Calculated properties

Within SevenNet-0 (machine-learned potential), SiGa (F-43m) is found to have a ΔE relative to I-4m2 of -132.7 meV per atom.